Relaxed structures from a DFT study of these cases:
- a 2-atom Fe cluster on bare RuO2(110)
- a single Fe adatom on bare RuO2(110)
- a 3-atom Fe cluster on bare RuO2(110)
- a 4-atom Fe cluster on bare RuO2(110)
- a 5-atom Fe cluster on bare RuO2(110)
- a 6-atom Fe cluster on bare RuO2(110)

They can include metastable forms and reference structures, such as a clean host or a free molecule. Learned potentials proposed many of the starting structures, and made any amorphous part.

A slab (FeO72Ru36, net moment 0.3 μB), relaxed in PBEsol with the first 36 atoms held:
109
Lattice="11.253 0 0 -4.1649 10.4539 0 0 0 27.3" pbc="T T F"
O 0 0 2
O 8.684 1.742 2
O 6.114 3.484 2
O 3.544 5.227 2
O 0.975 6.969 2
O -1.595 8.711 2
O 2.367 0.725 3.229
Ru 4.342 0.871 3.229
Ru 9.968 0.871 3.229
O 6.316 1.017 3.229
O -0.202 2.467 3.229
Ru 1.772 2.613 3.229
Ru 7.399 2.613 3.229
O 3.747 2.759 3.229
O 8.481 4.21 3.229
Ru -0.797 4.356 3.229
Ru 4.829 4.356 3.229
O 1.177 4.502 3.229
O 5.912 5.952 3.229
Ru 2.259 6.098 3.229
Ru 7.886 6.098 3.229
O -1.393 6.244 3.229
O 3.342 7.694 3.229
Ru -0.31 7.84 3.229
Ru 5.316 7.84 3.229
O 7.291 7.986 3.229
O 0.772 9.437 3.229
Ru -2.88 9.582 3.229
Ru 2.747 9.582 3.229
O 4.721 9.728 3.229
O 0 0 4.457
O 8.684 1.742 4.457
O 6.114 3.484 4.457
O 3.544 5.227 4.457
O 0.975 6.969 4.457
O -1.595 8.711 4.457
O 4.34 0.874 5.11
O 1.77 2.615 5.114
O -0.795 4.354 5.114
O 7.89 6.097 5.11
O 5.318 7.84 5.109
O 2.746 9.584 5.109
Ru 5.625 0.002 6.314
Ru 3.055 1.745 6.324
Ru 0.488 3.486 6.327
Ru -2.078 5.226 6.324
Ru 6.604 6.968 6.314
Ru 4.033 8.714 6.316
Ru 0.004 0 6.38
O 1.97 0.138 6.371
O 6.713 1.607 6.367
Ru 8.682 1.746 6.38
O -0.6 1.88 6.374
O 4.147 3.351 6.384
Ru 6.117 3.485 6.4
O 8.083 3.623 6.371
O 1.577 5.091 6.381
Ru 3.545 5.23 6.398
O 5.515 5.364 6.378
O -0.991 6.834 6.385
Ru 0.977 6.971 6.399
O 2.945 7.108 6.371
O 7.692 8.573 6.366
Ru -1.595 8.714 6.401
O 0.373 8.851 6.379
O 5.122 10.319 6.37
O 4.345 0.875 7.534
O 1.766 2.603 7.549
O -0.804 4.346 7.55
O 7.889 6.102 7.534
O 5.32 7.846 7.531
O 2.75 9.588 7.531
O 8.663 1.759 8.305
O 6.125 3.493 8.343
O 3.549 5.238 8.323
O 0.983 6.978 8.323
O -1.591 8.724 8.342
O -4.141 10.441 8.305
Ru 4.365 0.888 9.399
Ru 1.8 2.637 9.42
Ru -0.786 4.391 9.42
Ru 7.893 6.126 9.4
Ru 5.323 7.835 9.398
Ru 2.739 9.586 9.398
Ru 9.922 0.803 9.456
O 3.749 2.752 9.535
O -1.4 6.243 9.534
O 3.364 7.726 9.549
O 4.692 9.685 9.5
O 2.409 0.77 9.56
O 6.332 1.011 9.575
Ru 7.412 2.651 9.609
O 8.508 4.265 9.56
Ru 4.83 4.374 9.613
O 1.17 4.49 9.582
O 5.938 5.984 9.558
Ru 2.268 6.11 9.629
Ru -0.293 7.848 9.613
O 7.279 7.998 9.574
O 0.792 9.473 9.558
Ru -2.849 9.61 9.609
O -0.186 2.491 9.725
O 6.129 3.518 10.686
O 3.552 5.242 10.723
O 0.987 6.982 10.723
O -1.57 8.738 10.686
O 0.047 0.096 10.869
O 8.756 1.822 10.869
Fe 10.47 1.61 11.515

A slab (FeO72Ru36, net moment 1.9 μB), relaxed in PBEsol with the first 36 atoms held:
109
Lattice="11.253 0 0 -4.1649 10.4539 0 0 0 27.3" pbc="T T F"
O 0 0 2
O 8.684 1.742 2
O 6.114 3.484 2
O 3.544 5.227 2
O 0.975 6.969 2
O -1.595 8.711 2
O 2.367 0.725 3.229
Ru 4.342 0.871 3.229
Ru 9.968 0.871 3.229
O 6.316 1.017 3.229
O -0.202 2.467 3.229
Ru 1.772 2.613 3.229
Ru 7.399 2.613 3.229
O 3.747 2.759 3.229
O 8.481 4.21 3.229
Ru -0.797 4.356 3.229
Ru 4.829 4.356 3.229
O 1.177 4.502 3.229
O 5.912 5.952 3.229
Ru 2.259 6.098 3.229
Ru 7.886 6.098 3.229
O -1.393 6.244 3.229
O 3.342 7.694 3.229
Ru -0.31 7.84 3.229
Ru 5.316 7.84 3.229
O 7.291 7.986 3.229
O 0.772 9.437 3.229
Ru -2.88 9.582 3.229
Ru 2.747 9.582 3.229
O 4.721 9.728 3.229
O 0 0 4.457
O 8.684 1.742 4.457
O 6.114 3.484 4.457
O 3.544 5.227 4.457
O 0.975 6.969 4.457
O -1.595 8.711 4.457
O 4.343 0.869 5.108
O 1.771 2.613 5.108
O -0.798 4.355 5.108
O 7.886 6.096 5.108
O 5.314 7.84 5.108
O 2.746 9.581 5.108
Ru 3.056 1.74 6.312
Ru 0.484 3.482 6.315
Ru -2.081 5.226 6.315
Ru 6.6 6.968 6.313
Ru 4.031 8.712 6.315
Ru 1.461 10.45 6.315
O 1.968 0.136 6.371
O 6.714 1.603 6.372
Ru 8.68 1.742 6.404
O -0.605 1.877 6.38
O 4.144 3.345 6.372
Ru 6.114 3.482 6.391
O 8.082 3.62 6.373
O 1.575 5.088 6.372
Ru 3.543 5.226 6.391
O 5.512 5.363 6.374
O -0.992 6.831 6.379
Ru 0.976 6.966 6.404
O 2.942 7.105 6.373
O 7.689 8.573 6.37
Ru -1.597 8.71 6.399
O 0.373 8.844 6.38
O 5.119 10.318 6.379
Ru -4.165 10.452 6.399
O 4.341 0.868 7.527
O 1.77 2.611 7.527
O -0.799 4.354 7.532
O 7.885 6.096 7.527
O 5.315 7.839 7.527
O 2.745 9.581 7.532
O 8.681 1.739 8.348
O 6.135 3.466 8.319
O 3.52 5.239 8.319
O 0.973 6.966 8.349
O -1.599 8.71 8.322
O 7.089 10.449 8.322
Ru 4.338 0.867 9.392
Ru 1.77 2.608 9.392
Ru -0.8 4.352 9.4
Ru 7.883 6.095 9.393
Ru 5.315 7.836 9.393
Ru 2.744 9.579 9.4
O 3.73 2.735 9.501
Ru 4.826 4.351 9.497
O 5.923 5.968 9.503
O 2.384 0.749 9.558
Ru 9.977 0.859 9.615
O 6.298 0.993 9.552
O -0.184 2.488 9.554
Ru 7.406 2.603 9.608
O 8.491 4.228 9.553
O 1.162 4.475 9.552
Ru 2.247 6.1 9.608
O -1.416 6.216 9.553
O 3.356 7.71 9.553
Ru -0.324 7.844 9.615
O 7.27 7.955 9.558
O 0.785 9.461 9.554
Ru -2.882 9.579 9.632
O 4.704 9.697 9.553
O 8.69 1.732 10.676
O 0.963 6.971 10.676
O -1.604 8.712 10.723
O -4.161 10.445 10.723
O 6.105 3.481 10.914
O 3.545 5.217 10.914
Fe 4.825 4.35 11.82

A slab (FeO72Ru36, net moment 1.5 μB), relaxed in PBEsol with the first 36 atoms held:
109
Lattice="11.253 0 0 -4.1649 10.4539 0 0 0 27.3" pbc="T T F"
O 0 0 2
O 8.684 1.742 2
O 6.114 3.484 2
O 3.544 5.227 2
O 0.975 6.969 2
O -1.595 8.711 2
O 2.367 0.725 3.229
Ru 4.342 0.871 3.229
Ru 9.968 0.871 3.229
O 6.316 1.017 3.229
O -0.202 2.467 3.229
Ru 1.772 2.613 3.229
Ru 7.399 2.613 3.229
O 3.747 2.759 3.229
O 8.481 4.21 3.229
Ru -0.797 4.356 3.229
Ru 4.829 4.356 3.229
O 1.177 4.502 3.229
O 5.912 5.952 3.229
Ru 2.259 6.098 3.229
Ru 7.886 6.098 3.229
O -1.393 6.244 3.229
O 3.342 7.694 3.229
Ru -0.31 7.84 3.229
Ru 5.316 7.84 3.229
O 7.291 7.986 3.229
O 0.772 9.437 3.229
Ru -2.88 9.582 3.229
Ru 2.747 9.582 3.229
O 4.721 9.728 3.229
O 0 0 4.457
O 8.684 1.742 4.457
O 6.114 3.484 4.457
O 3.544 5.227 4.457
O 0.975 6.969 4.457
O -1.595 8.711 4.457
O 4.339 0.873 5.11
O 1.77 2.615 5.113
O -0.796 4.354 5.113
O 7.889 6.096 5.11
O 5.318 7.84 5.108
O 2.745 9.584 5.108
Ru 5.625 0.002 6.314
Ru 3.055 1.745 6.323
Ru 0.488 3.486 6.326
Ru -2.078 5.226 6.323
Ru 6.604 6.968 6.314
Ru 4.033 8.714 6.314
Ru 0.004 0 6.382
O 1.969 0.138 6.371
O 6.713 1.607 6.364
Ru 8.683 1.745 6.382
O -0.6 1.881 6.373
O 4.146 3.352 6.384
Ru 6.117 3.485 6.402
O 8.083 3.623 6.371
O 1.577 5.091 6.378
Ru 3.545 5.23 6.4
O 5.515 5.363 6.377
O -0.99 6.834 6.384
Ru 0.978 6.971 6.4
O 2.945 7.108 6.37
O 7.692 8.574 6.364
Ru -1.595 8.714 6.402
O 0.372 8.85 6.377
O 5.121 10.318 6.37
O 4.345 0.876 7.531
O 1.768 2.605 7.546
O -0.803 4.349 7.546
O 7.889 6.102 7.531
O 5.319 7.846 7.528
O 2.75 9.587 7.528
O 8.66 1.758 8.306
O 6.124 3.491 8.344
O 3.547 5.238 8.324
O 0.984 6.975 8.324
O -1.593 8.723 8.344
O -4.141 10.438 8.306
Ru 4.366 0.888 9.398
Ru 1.801 2.637 9.419
Ru -0.786 4.391 9.419
Ru 7.893 6.127 9.398
Ru 5.322 7.835 9.396
Ru 2.74 9.586 9.396
Ru 9.921 0.802 9.454
O 3.748 2.751 9.531
O -1.401 6.242 9.532
O 3.363 7.726 9.545
O 4.691 9.684 9.494
O 2.411 0.77 9.551
O 6.331 1.01 9.573
Ru 7.416 2.65 9.609
O 8.507 4.267 9.551
Ru 4.831 4.372 9.611
O 1.169 4.489 9.585
O 5.937 5.983 9.554
Ru 2.267 6.11 9.632
Ru -0.296 7.848 9.611
O 7.279 7.998 9.573
O 0.791 9.472 9.554
Ru -2.852 9.612 9.609
O -0.188 2.489 9.701
O 6.134 3.519 10.679
O 3.552 5.244 10.719
O 0.988 6.983 10.719
O -1.57 8.742 10.679
O 0.057 0.104 10.872
O 8.759 1.833 10.872
Fe 10.473 1.615 11.501

A slab (FeO72Ru36, net moment 5 μB), relaxed in r2SCAN+rVV10 with the first 36 atoms held:
109
Lattice="11.253 0 0 -4.1649 10.4539 0 0 0 27.3" pbc="T T F"
O 0 0 2
O 8.684 1.742 2
O 6.114 3.484 2
O 3.544 5.227 2
O 0.975 6.969 2
O -1.595 8.711 2
O 2.367 0.725 3.229
Ru 4.342 0.871 3.229
Ru 9.968 0.871 3.229
O 6.316 1.017 3.229
O -0.202 2.467 3.229
Ru 1.772 2.613 3.229
Ru 7.399 2.613 3.229
O 3.747 2.759 3.229
O 8.481 4.21 3.229
Ru -0.797 4.356 3.229
Ru 4.829 4.356 3.229
O 1.177 4.502 3.229
O 5.912 5.952 3.229
Ru 2.259 6.098 3.229
Ru 7.886 6.098 3.229
O -1.393 6.244 3.229
O 3.342 7.694 3.229
Ru -0.31 7.84 3.229
Ru 5.316 7.84 3.229
O 7.291 7.986 3.229
O 0.772 9.437 3.229
Ru -2.88 9.582 3.229
Ru 2.747 9.582 3.229
O 4.721 9.728 3.229
O 0 0 4.457
O 8.684 1.742 4.457
O 6.114 3.484 4.457
O 3.544 5.227 4.457
O 0.975 6.969 4.457
O -1.595 8.711 4.457
O 4.344 0.871 5.101
O 1.772 2.616 5.101
O -0.797 4.356 5.102
O 7.887 6.096 5.101
O 5.314 7.84 5.101
O 2.747 9.582 5.102
Ru 5.628 -0.001 6.327
Ru 3.058 1.744 6.324
Ru 0.486 3.485 6.328
Ru -2.081 5.226 6.328
Ru 6.6 6.967 6.324
Ru 4.031 8.712 6.328
O 1.976 0.147 6.373
O 6.712 1.595 6.382
Ru 8.683 1.743 6.424
O -0.594 1.887 6.387
O 4.141 3.34 6.381
Ru 6.116 3.483 6.41
O 8.09 3.628 6.382
O 1.568 5.083 6.383
Ru 3.543 5.228 6.41
O 5.518 5.371 6.381
O -1 6.824 6.388
Ru 0.976 6.968 6.424
O 2.947 7.116 6.383
O 7.683 8.564 6.373
Ru -1.597 8.712 6.418
O 0.378 8.857 6.387
O 5.115 10.308 6.388
Ru -4.163 10.453 6.418
O 4.342 0.871 7.561
O 1.773 2.613 7.561
O -0.797 4.356 7.569
O 7.886 6.098 7.561
O 5.317 7.84 7.561
O 2.747 9.582 7.569
O 6.129 3.474 8.334
O 3.53 5.237 8.334
O -1.608 8.72 8.344
O -4.152 10.445 8.344
O 8.691 1.737 8.371
O 0.967 6.974 8.371
Ru 4.345 0.872 9.414
Ru 1.772 2.617 9.414
Ru -0.797 4.356 9.424
Ru 7.887 6.095 9.414
Ru 5.313 7.84 9.414
Ru 2.747 9.583 9.424
O 3.743 2.753 9.549
Ru 4.829 4.356 9.522
O 5.916 5.958 9.549
O 2.386 0.752 9.628
O 6.312 1.008 9.608
O -0.181 2.485 9.621
Ru 7.424 2.596 9.635
O 8.488 4.217 9.608
O 1.171 4.495 9.608
Ru 2.234 6.115 9.635
O -1.413 6.226 9.621
O 3.346 7.703 9.608
O 7.273 7.96 9.629
O 0.781 9.463 9.621
O 4.713 9.702 9.621
Ru 9.992 0.856 9.678
Ru -0.333 7.856 9.679
Ru -2.88 9.583 9.683
O 8.725 1.715 10.769
O 0.934 6.997 10.769
O -1.615 8.725 10.817
O -4.144 10.44 10.817
O 6.09 3.501 10.926
O 3.569 5.21 10.926
Fe 4.831 4.359 11.925

A slab (FeO72Ru36, net moment 3.2 μB), relaxed in RPBE with the first 36 atoms held:
109
Lattice="11.253 0 0 -4.1649 10.4539 0 0 0 27.3" pbc="T T F"
O 0 0 2
O 8.684 1.742 2
O 6.114 3.484 2
O 3.544 5.227 2
O 0.975 6.969 2
O -1.595 8.711 2
O 2.367 0.725 3.229
Ru 4.342 0.871 3.229
Ru 9.968 0.871 3.229
O 6.316 1.017 3.229
O -0.202 2.467 3.229
Ru 1.772 2.613 3.229
Ru 7.399 2.613 3.229
O 3.747 2.759 3.229
O 8.481 4.21 3.229
Ru -0.797 4.356 3.229
Ru 4.829 4.356 3.229
O 1.177 4.502 3.229
O 5.912 5.952 3.229
Ru 2.259 6.098 3.229
Ru 7.886 6.098 3.229
O -1.393 6.244 3.229
O 3.342 7.694 3.229
Ru -0.31 7.84 3.229
Ru 5.316 7.84 3.229
O 7.291 7.986 3.229
O 0.772 9.437 3.229
Ru -2.88 9.582 3.229
Ru 2.747 9.582 3.229
O 4.721 9.728 3.229
O 0 0 4.457
O 8.684 1.742 4.457
O 6.114 3.484 4.457
O 3.544 5.227 4.457
O 0.975 6.969 4.457
O -1.595 8.711 4.457
O 4.343 0.87 5.145
O 1.771 2.614 5.145
O -0.797 4.356 5.146
O 7.888 6.098 5.145
O 5.315 7.841 5.145
O 2.747 9.582 5.146
O 1.971 0.141 6.44
O 6.712 1.602 6.442
Ru 3.057 1.742 6.387
O 4.143 3.343 6.439
Ru 0.485 3.483 6.391
O 8.084 3.626 6.442
O 1.574 5.085 6.442
Ru -2.08 5.228 6.391
O 5.516 5.368 6.439
Ru 6.601 6.969 6.387
O 2.946 7.109 6.443
O 7.687 8.571 6.44
Ru 4.032 8.714 6.391
Ru 1.461 10.451 6.391
Ru 0.001 -0.001 6.478
Ru 8.68 1.745 6.481
O -0.602 1.881 6.451
Ru 6.114 3.484 6.465
Ru 3.544 5.227 6.465
O -0.992 6.83 6.451
Ru 0.978 6.966 6.481
Ru -1.596 8.712 6.478
O 0.376 8.848 6.451
O 5.117 10.317 6.451
O 4.341 0.87 7.649
O 1.772 2.612 7.649
O 7.886 6.099 7.649
O 5.317 7.841 7.649
O -0.797 4.356 7.655
O 2.747 9.582 7.655
O 6.125 3.477 8.437
O 3.534 5.234 8.437
O -1.601 8.716 8.445
O -4.158 10.449 8.445
O 8.68 1.745 8.473
O 0.979 6.966 8.473
Ru 4.341 0.872 9.543
Ru 1.774 2.613 9.544
Ru 7.885 6.098 9.544
Ru 5.317 7.839 9.544
Ru -0.797 4.356 9.552
Ru 2.747 9.582 9.552
O 2.386 0.752 9.745
O 6.299 1.002 9.726
O -0.184 2.488 9.727
O 3.737 2.745 9.678
O 8.489 4.231 9.726
Ru 4.829 4.356 9.683
O 1.17 4.48 9.725
O 5.921 5.966 9.679
O -1.411 6.223 9.728
O 3.359 7.709 9.726
O 7.272 7.959 9.746
O 0.785 9.461 9.727
O 4.709 9.704 9.728
Ru 9.983 0.861 9.787
Ru 7.404 2.61 9.78
Ru 2.255 6.101 9.78
Ru -0.324 7.85 9.787
Ru -2.88 9.582 9.826
O 8.691 1.737 10.88
O 0.967 6.974 10.88
O -1.606 8.719 10.951
O -4.154 10.446 10.95
O 6.114 3.484 11.157
O 3.544 5.227 11.156
Fe 4.831 4.359 12.102

A slab (Fe2O72Ru36, net moment 10.2 μB), relaxed in PBEsol with the first 36 atoms held:
110
Lattice="11.253 0 0 -4.1649 10.4539 0 0 0 27.3" pbc="T T F"
O 0 0 2
O 8.684 1.742 2
O 6.114 3.484 2
O 3.544 5.227 2
O 0.975 6.969 2
O -1.595 8.711 2
O 2.367 0.725 3.229
Ru 4.342 0.871 3.229
Ru 9.968 0.871 3.229
O 6.316 1.017 3.229
O -0.202 2.467 3.229
Ru 1.772 2.613 3.229
Ru 7.399 2.613 3.229
O 3.747 2.759 3.229
O 8.481 4.21 3.229
Ru -0.797 4.356 3.229
Ru 4.829 4.356 3.229
O 1.177 4.502 3.229
O 5.912 5.952 3.229
Ru 2.259 6.098 3.229
Ru 7.886 6.098 3.229
O -1.393 6.244 3.229
O 3.342 7.694 3.229
Ru -0.31 7.84 3.229
Ru 5.316 7.84 3.229
O 7.291 7.986 3.229
O 0.772 9.437 3.229
Ru -2.88 9.582 3.229
Ru 2.747 9.582 3.229
O 4.721 9.728 3.229
O 0 0 4.457
O 8.684 1.742 4.457
O 6.114 3.484 4.457
O 3.544 5.227 4.457
O 0.975 6.969 4.457
O -1.595 8.711 4.457
O 4.346 0.868 5.107
O 1.768 2.616 5.107
O -0.808 4.363 5.109
O 7.886 6.098 5.115
O 5.317 7.84 5.115
O 2.757 9.575 5.109
Ru 3.057 1.742 6.306
Ru 0.481 3.489 6.317
Ru 9.168 5.229 6.325
Ru 6.601 6.969 6.335
Ru 4.035 8.709 6.325
Ru 1.469 10.449 6.317
Ru 11.248 0.002 6.383
O 1.967 0.134 6.366
O 6.717 1.603 6.376
Ru 8.684 1.742 6.411
O -0.603 1.881 6.377
O 4.148 3.35 6.366
Ru 6.119 3.482 6.383
O 8.088 3.62 6.371
O 1.573 5.09 6.377
Ru 3.541 5.231 6.383
O 5.513 5.364 6.374
O -0.99 6.827 6.371
Ru 0.975 6.969 6.411
O 2.94 7.111 6.371
O 7.689 8.574 6.375
Ru -1.591 8.707 6.383
O 0.376 8.848 6.377
O 5.114 10.318 6.371
O 4.353 0.863 7.505
O 1.762 2.621 7.505
O -0.803 4.359 7.55
O 7.88 6.102 7.56
O 5.323 7.836 7.56
O 2.752 9.579 7.55
O 11.197 0.002 8.303
O 6.171 3.483 8.303
O 3.522 5.278 8.303
O -1.572 8.66 8.303
O 8.684 1.742 8.368
O 0.975 6.969 8.367
O 2.362 0.717 9.243
O 3.752 2.767 9.243
Ru 4.369 0.853 9.423
Ru 1.746 2.631 9.423
Ru -0.841 4.385 9.427
Ru 7.897 6.09 9.432
Ru 5.305 7.848 9.432
Ru 2.79 9.553 9.427
Ru 4.865 4.409 9.481
Ru -2.916 9.529 9.481
Ru 10.009 0.906 9.632
O 6.306 0.954 9.578
O -0.191 2.53 9.578
Ru 7.358 2.578 9.632
O 8.448 4.224 9.64
O 1.123 4.468 9.578
Ru 2.242 6.047 9.632
O 5.933 5.982 9.586
O -1.418 6.269 9.64
O 3.367 7.669 9.64
Ru -0.292 7.891 9.632
O 7.27 7.956 9.586
O 0.827 9.47 9.578
O 4.754 9.714 9.64
O 8.684 1.742 10.683
O 0.975 6.969 10.683
O 0.259 0.203 10.797
O 5.855 3.281 10.798
O 3.452 4.911 10.798
O -1.502 9.027 10.798
Fe 2.251 0.548 11.152
Fe 3.866 2.934 11.152

A slab (Fe2O72Ru36, net moment 1.8 μB), relaxed in PBEsol with the first 36 atoms held:
110
Lattice="11.253 0 0 -4.1649 10.4539 0 0 0 27.3" pbc="T T F"
O 0 0 2
O 8.684 1.742 2
O 6.114 3.484 2
O 3.544 5.227 2
O 0.975 6.969 2
O -1.595 8.711 2
O 2.367 0.725 3.229
Ru 4.342 0.871 3.229
Ru 9.968 0.871 3.229
O 6.316 1.017 3.229
O -0.202 2.467 3.229
Ru 1.772 2.613 3.229
Ru 7.399 2.613 3.229
O 3.747 2.759 3.229
O 8.481 4.21 3.229
Ru -0.797 4.356 3.229
Ru 4.829 4.356 3.229
O 1.177 4.502 3.229
O 5.912 5.952 3.229
Ru 2.259 6.098 3.229
Ru 7.886 6.098 3.229
O -1.393 6.244 3.229
O 3.342 7.694 3.229
Ru -0.31 7.84 3.229
Ru 5.316 7.84 3.229
O 7.291 7.986 3.229
O 0.772 9.437 3.229
Ru -2.88 9.582 3.229
Ru 2.747 9.582 3.229
O 4.721 9.728 3.229
O 0 0 4.457
O 8.684 1.742 4.457
O 6.114 3.484 4.457
O 3.544 5.227 4.457
O 0.975 6.969 4.457
O -1.595 8.711 4.457
O 4.343 0.87 5.109
O 1.771 2.614 5.109
O -0.798 4.356 5.109
O 7.887 6.097 5.109
O 5.315 7.84 5.109
O 2.747 9.582 5.109
Ru 5.629 0 6.316
Ru 3.057 1.742 6.314
Ru 0.487 3.486 6.316
Ru -2.082 5.225 6.316
Ru 6.601 6.969 6.315
Ru 4.03 8.711 6.316
Ru -0.001 0.001 6.388
O 1.969 0.137 6.371
O 6.717 1.605 6.379
Ru 8.685 1.741 6.403
O -0.601 1.88 6.373
O 4.145 3.347 6.37
Ru 6.113 3.484 6.398
O 8.083 3.619 6.378
O 1.575 5.092 6.379
Ru 3.545 5.226 6.398
O 5.513 5.364 6.372
O -0.994 6.831 6.37
Ru 0.973 6.97 6.403
O 2.941 7.106 6.378
O 7.689 8.574 6.372
Ru -1.594 8.71 6.388
O 0.374 8.849 6.373
O 5.119 10.316 6.371
O 4.342 0.87 7.53
O 1.771 2.613 7.53
O -0.797 4.356 7.535
O 7.887 6.098 7.531
O 5.317 7.841 7.531
O 2.747 9.582 7.535
O 11.228 0.015 8.314
O 8.679 1.743 8.346
O 6.112 3.484 8.321
O 3.545 5.225 8.321
O 0.977 6.966 8.346
O -1.571 8.694 8.315
Ru 4.341 0.87 9.394
Ru 1.772 2.612 9.394
Ru -0.798 4.355 9.4
Ru 7.885 6.097 9.395
Ru 5.315 7.839 9.395
Ru 2.747 9.582 9.401
O 2.38 0.744 9.51
O -0.188 2.486 9.55
O 7.276 7.965 9.518
O 0.784 9.456 9.549
Ru -2.881 9.58 9.522
Ru 9.954 0.88 9.604
O 6.295 0.992 9.554
Ru 7.383 2.623 9.618
O 3.728 2.731 9.552
O 8.496 4.237 9.553
Ru 4.828 4.354 9.625
O 1.162 4.473 9.555
O 5.929 5.977 9.552
Ru 2.274 6.087 9.618
O -1.408 6.224 9.552
O 3.361 7.718 9.553
Ru -0.296 7.83 9.604
O 4.709 9.707 9.552
O 8.672 1.75 10.682
O 6.107 3.488 10.727
O 3.551 5.222 10.727
O 0.986 6.962 10.682
O -1.619 8.729 10.858
O -4.14 10.437 10.858
Fe -2.869 9.599 11.834
Fe -2.747 9.783 13.912

A slab (Fe2O72Ru36, net moment 11.4 μB), relaxed in PBEsol with the first 36 atoms held:
110
Lattice="11.253 0 0 -4.1649 10.4539 0 0 0 27.3" pbc="T T F"
O 0 0 2
O 8.684 1.742 2
O 6.114 3.484 2
O 3.544 5.227 2
O 0.975 6.969 2
O -1.595 8.711 2
O 2.367 0.725 3.229
Ru 4.342 0.871 3.229
Ru 9.968 0.871 3.229
O 6.316 1.017 3.229
O -0.202 2.467 3.229
Ru 1.772 2.613 3.229
Ru 7.399 2.613 3.229
O 3.747 2.759 3.229
O 8.481 4.21 3.229
Ru -0.797 4.356 3.229
Ru 4.829 4.356 3.229
O 1.177 4.502 3.229
O 5.912 5.952 3.229
Ru 2.259 6.098 3.229
Ru 7.886 6.098 3.229
O -1.393 6.244 3.229
O 3.342 7.694 3.229
Ru -0.31 7.84 3.229
Ru 5.316 7.84 3.229
O 7.291 7.986 3.229
O 0.772 9.437 3.229
Ru -2.88 9.582 3.229
Ru 2.747 9.582 3.229
O 4.721 9.728 3.229
O 0 0 4.457
O 8.684 1.742 4.457
O 6.114 3.484 4.457
O 3.544 5.227 4.457
O 0.975 6.969 4.457
O -1.595 8.711 4.457
O 4.331 0.879 5.109
O 1.772 2.614 5.114
O -0.797 4.356 5.114
O 7.897 6.09 5.109
O 5.321 7.837 5.105
O 2.742 9.586 5.105
Ru 5.62 0.005 6.314
Ru 3.054 1.744 6.323
Ru 0.488 3.485 6.333
Ru -2.079 5.225 6.323
Ru 6.608 6.964 6.314
Ru 4.032 8.711 6.302
O 1.974 0.135 6.371
O 6.713 1.606 6.375
Ru 8.68 1.746 6.386
O -0.6 1.88 6.375
O 4.149 3.343 6.371
Ru 6.114 3.484 6.414
O 8.079 3.626 6.371
O 1.575 5.089 6.375
Ru 3.549 5.223 6.386
O 5.515 5.363 6.375
O -0.999 6.834 6.371
Ru 0.97 6.971 6.386
O 2.941 7.103 6.365
O 7.691 8.572 6.375
Ru -1.595 8.711 6.414
O 0.372 8.851 6.375
O 5.122 10.319 6.365
Ru -4.159 10.451 6.386
O 4.337 0.874 7.547
O 7.891 6.095 7.547
O 5.328 7.832 7.5
O 2.735 9.591 7.5
O 1.766 2.618 7.557
O -0.791 4.351 7.557
O 8.658 1.793 8.304
O 3.57 5.176 8.304
O 0.918 6.974 8.304
O -4.108 10.449 8.304
O 6.114 3.485 8.368
O -1.595 8.711 8.368
O 3.337 7.687 9.236
O 4.727 9.736 9.236
Ru 4.3 0.899 9.424
Ru 1.782 2.607 9.43
Ru -0.807 4.362 9.43
Ru 7.928 6.07 9.424
Ru 5.342 7.823 9.417
Ru 2.721 9.6 9.417
Ru 10.004 0.923 9.483
Ru 2.225 6.046 9.484
O 2.336 0.74 9.636
O 6.262 0.984 9.573
O -0.182 2.497 9.581
Ru 7.382 2.563 9.634
O 3.721 2.783 9.636
O 8.507 4.186 9.636
Ru 4.846 4.406 9.634
O 1.157 4.472 9.581
O 5.966 5.985 9.573
O -1.361 6.229 9.636
Ru -0.269 7.875 9.634
O 7.28 7.923 9.573
Ru -2.921 9.548 9.634
O 0.783 9.5 9.573
O 6.114 3.485 10.681
O -1.595 8.711 10.681
O 8.588 1.423 10.796
O 3.64 5.546 10.797
O 1.236 7.176 10.796
O 6.827 10.247 10.796
Fe 3.233 7.533 11.152
Fe 4.83 9.89 11.151
